crystal	symmetry	system	theory	remark	result
hexagonal La2O3	P-3m1	Al on La's site next to a vacancy of O, charge +1, spin 1/2, on the O site with 6 La at a mean 2.73 Å, about Cs symmetry, nucleus: La with 7 O at 2.35 to 2.77 Å, 3.82 Å from the atom with the most spin, mean of 2 alike	DD-PBE0 on HSE06 geometries	-	net spin on the atom (in its Voronoi cell) 0.001 electrons
cleavage of H from cyclo[CH₂CH₂CHCHCH₂CHCHCH]*, yielding cyclo[CH₂CHCHCH₂CHCHCHCH]* and H*, on the (101) facet of Al/Cu-terminated θ-CuAl₂	-	-	rev-vdW-DF2	not checked against measurements; the surface itself rearranges	reaction energy (each species adsorbed separately) 0.29 eV
a single S adatom on Mo(100)	-	-	DFT-PBEsol	not checked against measurements	adsorption energy from the free atom (negative if bound) -7.306 eV
reaction Rh(cod)(Cp)* → Rh(Cp)* + cod* on Rh(111) precovered with 5.1 H per nm²	-	1.57 nm² cell, cod: 1,5-cyclooctadiene	optB88-vdW//rev-vdW-DF2	the same calculation in rev-vdW-DF2 missed its lab check on clean surfaces' barriers; any barrier to entering the layer is left out; DFT didn't follow the whole path	energy of the transition state relative to the gas-phase reactant 0.05 eV
gaseous Ti(N(CH3)2)(CH3)Cp2	-	-	ωB97X-D3(BJ)	-	dipole moment 1.05 D
TaSi2	P6222	free-standing 0.45 nm diameter [10-10] nanowire, 9 atoms per repeat, as Ta3Si6	DFT-r2SCAN	-	share of the bulk's bonds lost in the ideal cut (bonds of up to 3.13 Å) 53 %; share of undercoordinated atoms in the ideal cut 100 %
an O vacancy near the interface of amorphous La2O3 on amorphous SiO2	-	1.8 Å into the amorphous La2O3 from interface 1, at a site bonded to 4 La	DFT-HSE06	one site in one model; the glass itself may hold the carrier; the defect moves or rebonds away from this site; not converged with the cell's size; a lower structure may be missing; this method missed its lab check; includes rebonding	mass-weighted displacement ΔQ between the charge states (+2/0) 22.3 amu^½ Å
zinc-blende GaP	F-43m	Re on Ga's site, net spin 0 μB at charge 0 and 1 μB at charge -1	DFT-HSE06	such barriers missed their lab check, and real ones can be far lower	Marcus capture barrier (electron capture at charge 0) 0.12 eV
amorphous Ta₂O₅ surface with OH at an areal density of 4.7 nm⁻²	-	C atom (in C12H29N3Ta; bonded to 3 H and C; one of 7 alike) of the adsorbed product of the step O-H* + Ta(NtBu)(NEt2)3 → O-Ta(NtBu)(NEt2)2* + HNEt2, coverage 0.79 per nm²	r²SCAN ΔSCF on r²SCAN+rVV10 geometries	its lab check passed, but had no case like this; one small patch, and a learned potential made the glass; the surface is metastable, as it has a lower form; the product may have lower forms	core-level C 1s binding energy (from the vacuum level of the adsorbate-free surface, calibrated to one measured line) 288.77 eV
Sb single atom on defective free-standing 1H-MoTe₂ monolayer with one missing Mo atom	-	-	rev-vdW-DF2 on r²SCAN+rVV10 geometries	not checked against measurements; a trap on the path costs more to leave; leaving the opening costs more	barrier to pass through the sheet from where it lands 0.95 eV
PtAl₂	Fm3̄m	free-standing [100] nanowire (d = 0.82 nm), 18 atoms per repeat, as Al12Pt6	DFT-r2SCAN	not checked against measurements	excess energy over the bulk crystal (0 K) 0.895 eV/atom; excess energy per nominal surface area (0 K) 1.71 J/m²
post-reaction complex of the gas-phase protolysis Al(CH₃)₂Cl + HBr → Al(CH₃)₂Br + HCl	-	singlet	ωB97M-V//ωB97X-D3(BJ)	not checked against measurements	enthalpy at 298 K relative to the separated reactants -27.2 kJ/mol
Si(110), with one H on each top Si atom	-	etch step (*Si)(*SiH)2Si• + BCl3(g) → (*Si)(*SiH)2SiCl + BCl2(g) (the dangling bond taking Cl from BCl3), 1.25 nm² cell	r²SCAN+rVV10	-	zero-point correction to the activation barrier (from the adsorbed state) -0.03 eV; zero-point correction to the transition-state energy (relative to the separated reactants) -0.03 eV; zero-point correction to the adsorption energy before reaction 0.01 eV; zero-point correction to the reaction energy (from the separated reactants to the separated products) -0.04 eV
β-Si₃N₄(0001) functionalized with NH₂ at 6.0/nm² and NH at 6.0/nm²	-	band of the antisymmetric N-B stretch of BH2 bonded to B and N (2 modes per cell) at the reacting site after the step N-H* + B2H6 → N-B2H5* + H2, 1.5 nm² cell	r²SCAN+rVV10	such values missed their lab check in r2SCAN+rVV10; the product may have lower forms	harmonic wavenumber of the band's lowest mode 714 cm-1; harmonic wavenumber of the band's highest mode 744 cm-1
HfSiO4	I41/amd	vacancy of O next to interstitial H, charge +1	DFT-r2SCAN	such values missed their lab check, which had only other elements; the H fills the vacancy; the frozen core may make Hf's shifts 10 to 20% too large	initial-state Hf 4f binding-energy shift from the perfect crystal (one atom 2.3 Å from the defect's centre) 0.58 eV; initial-state Hf 4f binding-energy shift from the perfect crystal (one atom 2.5 Å from the defect's centre) 0.45 eV
monoclinic HfO2	P21/c	Ti on Hf's site next to interstitial O, charge +1, C1 symmetry, local vibrational mode: the only one, mainly a stretch of O-O	DFT-r2SCAN	its lab check passed, but had no case like this	isotope shift of the harmonic wavenumber (¹⁸O in place of ¹⁶O at the defect's O) -24.4 cm-1; isotope shift of the harmonic wavenumber (¹⁸O in place of ¹⁶O at an O 1.39 Å from the defect's O) -27.9 cm-1
Tl-doped 4H-SiC (P6₃mc, 1.3×10²¹ cm⁻³, 2.78% of Si sites substituted)	-	periodic array of neutral dopants, site beside 4 C (hexagonal), at the undoped r2SCAN lattice, site symmetry 3m, no spin-orbit coupling	TASK on r²SCAN geometries	not checked against measurements; another form is close in energy, and other methods may prefer it; its carriers are neither clearly free nor bound	magnetic moment per dopant 0.96 μB; magnetic moment on Tl 0.08 μB; magnetic moment on Tl's neighbors 0.33 μB
an extra Fe atom in amorphous Al2O3	-	charge +3, Fermi level at mid-gap, mean over cells' lowest sites	r²SCAN+rVV10 on r²SCAN geometries	not checked against measurements; a learned potential made the glass; the glass settled further in some cells	solution energy (against bulk Fe) 2.44 eV; solution energy (against a free Fe atom) -2.44 eV
the transition state of the gas-phase ligand exchange HfF4 + SiH2I2 → HfF3I + SiH2FI	-	singlet path	ωB97X-D3(BJ)	-	Si-F distance (forming bond) 1.80 Å; Si-F Mayer bond order (forming bond) 0.60
AlN(101̄0) slab with each top Al terminated by a single OH and each top N by a single H	-	Ti atom (bonded to 4 Cl, and to 2 O of the surface) of intact adsorbed TiCl4, coverage 1.08 per nm²	r²SCAN ΔSCF on r²SCAN+rVV10 geometries	its lab check passed, but had no case like this; the surface is metastable, as it has a lower form; its calibration, in a metal, may not carry over; less sure, as electrons probably drifted into a level that the hole pulls down; less sure for a transition metal in a compound	core-level Ti 2p3/2 binding energy (from the vacuum level of the adsorbate-free surface, calibrated to one measured line) 463.11 eV
h-BN	P63/mmc	B on N's site next to N on B's site, at the measured lattice, charge +1, spin 1/2, about Cs symmetry, nucleus: N with 1 N at 1.34 Å and 2 B at 1.45 to 1.54 Å, with the most spin	DFT-HSE06	the sign means little, as η is near 1	quadrupole coupling eQVzz/h of ¹⁴N 3.04 MHz; field-gradient asymmetry η 0.91
bare Ru(0001)	-	ordered monolayer of C6H6O (R-OH → RO* + ½ H2, R = phenyl)	r²SCAN+rVV10 on rev-vdW-DF2 geometries	not checked against measurements; a small difference, which magnifies errors; at one density or more, a ring has leant over, and binds through its carbons	reaction energy per added molecule (on going from 3.17 to 3.97 per nm², negative if favourable) -3.5 eV; reaction energy per added molecule (on going from 3.97 to 4.54 per nm², negative if favourable) 3.6 eV
substitutional Ni on the W site with an adjacent H adatom in freestanding single-layer 2H-WS₂	-	-	dielectric-dependent range-separated hybrid r²SCAN	such values missed their lab check	transition level above valence band (-1/-2) 3.01 eV; transition level below conduction band (-1/-2) -0.08 eV; transition level relative to the vacuum level (-1/-2) -3.42 eV
a single Ti adatom at an A step (with a square microfacet) of Hf(0001)	-	-	transition-state theory on PBEsol	the same calculation in r2SCAN+rVV10 missed its lab check on barriers	rate per path of descending the step by a hop (25 °C) 4e-13 s⁻¹; rate per path of descending the step by a hop (100 °C) 3.6e-08 s⁻¹; rate per path of descending the step by a hop (250 °C) 0.016 s⁻¹; rate per path of descending the step by a hop (400 °C) 21 s⁻¹